r2SCAN+rVV10 predicts that the band of the torsion of CH3 bonded to C (one mode per cell) at the reacting site after the step O-H* + SiMe3(NEt2) → O-SiMe2(NEt2)* + CH4 on amorphous SiO$_{2}$ with 4.1 OH/nm² (lateral cell size 1.5 nm²) (remark: one small patch, and a learned potential made the glass; the product may have lower forms; less sure, as it couples to atoms that were held) has an assigned motion's contribution to the vibrational band of 72 %.
r2SCAN-D4/SMD//B3LYP-D4 gives the aqueous oxidation of the Si-Si bond of SiH2-SiH2 in the ring SiH2(SiH2)5 (a cluster model of amorphous silicon) by peracetic acid (one-step oxidation pathway at c$_{etchant}$ = 1 M, model with 3 additional explicit H₂O) (remark: this method missed its lab check) a maximum Gibbs energy rise from the reactants or any minimum to a later transition state at 25 °C of 75.2 kJ mol⁻¹ and a lg(k/s⁻¹) per bond from Eyring theory at 25 °C and c(etchant) = 1 mol/L of -0.4.
G0W0@ωB97X-D3(BJ)//ωB97X-D3(BJ) predicts that gaseous As(iPr)Cl2 (name: dichloro(isopropyl)arsine) (remark: not checked against measurements) has a BE of occupied level 13 (levels counted from the highest, degeneracies grouped) of 20.5 eV, a BE of occupied level 14 (levels counted from the highest, degeneracies grouped) of 22.8 eV, a BE of occupied level 15 (levels counted from the highest, degeneracies grouped) of 24.8 eV, a BE of occupied level 16 (levels counted from the highest, degeneracies grouped) of 25.1 eV and a BE of occupied level 17 (levels counted from the highest, degeneracies grouped) of 26.2 eV.
r2SCAN on HSE06 geometries predicts that Rh in an interstitial position in 4H-silicon carbide (4H polytype, charge +1, spin 1, about C3v symmetry, nucleus: Si with 4 C at 1.86 to 1.95 Å and 1 Rh at 2.57 Å, 2.57 Å from the atom with the most spin, mean of 3 alike) (remark: the ground state is unsure) has a spin density integrated over the atom's Voronoi cell of 0.009 electrons.
CCSD(T)//ωB97X-D3(BJ) predicts that the gas-phase dissociative ionization e⁻ + GeCl2(PMe3) → GeCl2 + PMe3⁺ + 2 e⁻ (remark: not checked against measurements) has a 0 K thermochemical threshold energy of 8.94 eV.
HSE06 hybrid DFT predicts that O vacancy in amorphous In–Sn–Zn–O with a cation ratio In:Sn:Zn of 4:1:1 (averaged over 3 O sites, each coordinated by 1 In, 1 Sn and 1 Zn) (remark: a learned potential made the glass; not checked against measurements) has a lowest single-hop vacancy migration barrier, charge +2 of 0.58 eV.
r2SCAN ΔSCF on r2SCAN+rVV10 geometries predicts that an In atom (bonded to 3 C, and to O of the surface) of intact adsorbed InMe3 on bare anatase TiO2(101) (coverage 0.86 per nm²) (remark: its lab check passed, but had no case like this; its calibration, in a metal, may not carry over) has a binding energy E$_{b}$ of the indium 3d5/2 level with respect to the vacuum level of the surface without adsorbates (calibrated to one measured line) of 448.98 eV.
r2SCAN meta-GGA gives Si3Ge (P-4m2) with Zn on 2.08% of the Si sites (7.5×10²⁰ cm⁻³) (ordered alloy, periodic array of neutral dopants, site beside 2 Si and 2 Ge, at the undoped r2SCAN lattice, site symmetry mm2, no spin-orbit coupling) (remark: not checked against measurements; another form is close in energy, and other methods may prefer it) an E$_{v}$(doped) − E$_{v}$(undoped) for the lowest sublevel of the split edge of -0.694 eV, a share of the valence-band-edge spectral weight in the lowest split level of 7 %, an energy shift upon doping of the second-lowest component of the split valence band maximum of 0.210 eV, a share of the valence-band-edge spectral weight in the second-lowest split level of 44 %, a shift on doping of the third-lowest level of the split valence band edge of 0.265 eV and a percentage spectral weight of the third-lowest split VBM level of 42 %.
r2SCAN meta-GGA predicts that a Zn atom (bonded to 4 O; 3.64 Å from the defect) at an O vacancy (charge 0; the missing O was bonded to 1 In, 1 Ga and 2 Zn; nearest metals Ga at 1.4 Å, Zn at 1.6 Å, Zn at 1.7 Å, In at 2.7 Å and Zn at 3.3 Å) in amorphous mixed oxide of indium, gallium and zinc in the atomic proportions 5:1:6 (remark: not checked against measurements; a learned potential made the glass; with the core hole its sign may differ) has an initial-state Zn 1s core-level shift (CLS) from the mean Zn binding energy in the defect-free film of 0.22 eV and a ΔE$_{B}$(Zn 1s, initial state) with respect to the same site in the defect-free cell of 0.01 eV.
LAK on r2SCAN geometries gives an In atom (neighbours O at 2.05, 2.11, 2.13, 2.22 and 2.24 Å; nearest metal Zn at 3.06 Å; 4.64 Å from the defect) at an O vacancy with one H 2.7 Å away (charge 0; as H on metal; the missing O was bonded to 1 In and 3 Zn; the metals nearest to the vacant site are Zn at 1.8 Å, Zn at 1.9 Å, Zn at 1.9 Å, In at 2.6 Å and In at 2.9 Å) in amorphous In-Zn oxide (In:Zn = 1:2) (remark: a learned potential made the glass; it may ionize in a larger cell; this form is never the stable one in HSE06) a s contribution to the local spin moment in the PAW sphere of 0.003 electrons, an α minus β p-electron population in the atom's PAW sphere of 0.000 electrons and a d-projected spin population within the atomic PAW sphere of 0.000 electrons.
r2SCAN+rVV10 on rev-vdW-DF2 geometries gives an ordered monolayer of the alkene C9H10 (Si-H* + R-CH=CH2 → Si-CH2CH2R*, R = benzyl) on H-capped Si(111) (every first-layer Si bearing a single H) (3.91 × 10¹⁴ molecules/cm², 2 per cell) (remark: this kind of calculation missed its lab check; such changes were mostly too negative) a WF shift vs. uncoated substrate (flat-band vacuum-level step) of -0.64 eV.
PBEsol on HSE06 geometries predicts that a pair made of an O dopant on a N site and a B dopant on an Al site in w-aluminum nitride (charge 0, spin 1/2, about Cs symmetry, nucleus: Al with 4 N at 1.89 to 1.92 Å, 3.11 Å from the atom with the most spin, mean of 2 alike) (remark: the isotropic part lacks core polarization) has an isotropic hyperfine parameter a for ²⁷Al of 26.7 MHz and a ²⁷Al anisotropic hyperfine constant b (A∥ = a + 2b) of 1.48 MHz.
HSE06 hybrid DFT gives Ag in an interstitial position in 3R-molybdenum disulphide a distance between Ag and its nearest neighbor S in the +1 charge state of 2.47 Å and a distance between Ag and its nearest neighbor S in the 0 charge state of 2.47 Å.
r2SCAN meta-GGA predicts that a Ca dopant on a Be site in wurtzite beryllium oxide has a number of unpaired electrons in the +1 charge state of 1, a number of unpaired electrons in the 0 charge state of 0.0 and a number of unpaired electrons in the -2 charge state of 0.0.
r2SCAN meta-GGA gives a pair made of the Al vacancy and O in an interstitial position in tetragonal tantalum trialuminide (space group I4/mmm) (Al vacancy on the 4d site, D0_22 structure) a point-defect relaxation volume from a 256-site supercell calculation of 3.9 Å^3, a minimum interatomic distance between the defect atom and Al of 1.89 Å, a separation between the O defect and the vacancy center of 2.05 Å and a Bader charge on the O point-defect atom of -1.86 e.
HISS predicts that a pair made of the Ga vacancy and a Fe dopant on a Ga site in wurtzite gallium nitride (spin magnetic moments of 3 and 2 μB in charge states +1 and 0, respectively) (remark: the spin is unsure; may be a broken-symmetry spin state; this method missed its lab check) has an E(+1/0) - E$_{VBM}$ of 1.26 eV and an E$_{CBM}$ - E(+1/0) of 2.79 eV.
ωB97X-D3(BJ) gives GeClI$_{3}$ + HI → GeI$_{4}$ + HCl (gas-phase protonolysis) a r(Ge–I) for the bond formed in the first product of 2.47 Å, a Mayer bond order of the new Ge-I bond in the first product of 1.08, a Hirshfeld stockholder charge on the first product's germanium atom of 0.21 e, a newly formed H–Cl bond distance in product 2 of 1.28 Å and a Mayer bond order of the new H-Cl bond in the second product of 0.99.
PBEsol on HSE06 geometries gives Hf on Al's site next to a vacancy of Al in theta-Al2O3 (space group C2/m) (charge +1, spin 3/2, on the Al site with 4 O at a mean 1.77 Å and the Al site with 4 O at a mean 1.77 Å, about Cs symmetry, nucleus: Hf with 6 O at 1.98 to 2.16 Å, part of the defect, 3.41 Å from the atom with the most spin) (remark: the ground state is unsure; the isotropic part lacks core polarization) a ¹⁷⁷Hf Fermi contact hyperfine interaction of -4.94 MHz and a ¹⁷⁷Hf anisotropic hyperfine parameter b (A∥ = a + 2b) of 0.52 MHz.
optB88-vdW//rev-vdW-DF2 predicts that CH$_{3}$OH* + Cl* → CH$_{3}$O* + HCl* over Ru(0001) at an Cl precoverage of 5.9 per nm² (simulation cell of 1.02 nm² in the surface plane) (remark: the same calculation in rev-vdW-DF2 missed its lab check on clean surfaces' barriers; the saddle has no imaginary mode on a rigid slab; the barrier may be too low, as DFT didn't follow the whole path; DFT didn't follow the whole path; the saddle is mainly another motion than the bond's breaking) has an E$_{TS}$ − E$_{IS}$, with the reactants adsorbed separately as the initial state of 1.65 eV and a reverse reaction barrier with respect to separately adsorbed products of 0.62 eV.
optB88-vdW on rev-vdW-DF2 geometries predicts that an ordered monolayer of the sulfonic acid C4H10O3S (R-SO3H → RSO3* + H*, R = butyl, H* on a surface anion) on clean hexagonal La$_{2}$O$_{3}$(0001) slab (remark: not checked against measurements; a small difference, which magnifies errors; at one density or more, includes a rearrangement of the surface) has a ΔE$_{rxn}$ per additional molecule for a coverage change from 2.99 to 3.74 nm⁻² (exothermic if negative) of -3.1 eV and a ΔE$_{rxn}$ per additional molecule for a coverage change from 3.74 to 4.99 nm⁻² (exothermic if negative) of -1.0 eV.
r2SCAN meta-GGA predicts that a Ga atom (bonded to 4 O; 3.82 Å from the defect) at an O vacancy (charge 0; the missing O was bonded to 2 Ga and 1 Zn; nearest metals Ga at 1.6 Å, Ga at 1.7 Å, Zn at 2.7 Å, Ga at 3.4 Å and Zn at 3.5 Å) in amorphous mixed oxide of indium, gallium and zinc in the atomic proportions 2:3:1 (remark: not checked against measurements; a learned potential made the glass; with the core hole its sign may differ) has an initial-state Ga 1s core-level shift (CLS) from the mean Ga binding energy in the defect-free film of 0.14 eV and a ΔE$_{B}$(Ga 1s, initial state) with respect to the same site in the defect-free cell of 0.04 eV.
r2SCAN meta-GGA predicts that C on Si's site in ZrSiO4 (space group I41/amd) has a number of unpaired electrons in the +2 charge state of 0.0, a number of unpaired electrons in the +1 charge state of 1 and a number of unpaired electrons in the 0 charge state of 0.0.
rev-vdW-DF2 predicts that a bilayer of WSSe (S-W-Se from the bottom) on WSSe (Se-W-S from the bottom) in AbA AbA stacking (under a vertical pressure of 8 GPa, sites lettered from the bottom, anions in capitals) (remark: not checked against measurements; sensitive to the choice of valence shells) has a relative enthalpy ΔH with respect to AbA BcB stacking of 339.83 meV per unit cell and an interlayer distance between facing atomic planes of 3.108 Å.
HISS predicts that Sn on Zn's site near the interface of amorphous Al2O3 on amorphous InGaZn4O7 (3.7 Å into the amorphous InGaZn4O7 from interface 2, at a site bonded to 5 O) (remark: one site in one model; shallow levels aren't counted) has a lowest-formation-energy charge state across the whole amorphous InGaZn$_{4}$O$_{7}$ band gap of 2 e.